Simulation summary

c-silicon, Se_Si-Au_Si pair, charge +2, spin 1/2, about Cs symmetry, nucleus: Si with 3 Si at 2.32 to 2.38 Å and 1 Au at 2.43 Å, 4.04 Å from the atom with the most spin, mean of 2 alike by PBEsol on HSE06 geometries (remark: the isotropic part lacks core polarization) => ²⁹Si Fermi contact term -15.1 MHz, silicon-29 dipolar hyperfine coupling constant (A∥ − A_iso)/2 -7.03 MHz
4H-silicon carbide (No. 186), S_C-N_C pair, 4H polytype, charge 0, spin 1/2, on the hexagonal site of C and the quasi-cubic site of C, about Cs symmetry, nucleus: Si with 4 C at 1.88 to 1.90 Å, 2.75 Å from the atom with the most spin by DD-PBE0 on HSE06 geometries (remark: probably depends on the cell's size; rough, as it's sensitive to the k-mesh; the isotropic part lacks core polarization) => ²⁹Si Fermi contact term -26.6 MHz, silicon-29 dipolar hyperfine coupling constant (A∥ − A_iso)/2 -1.85 MHz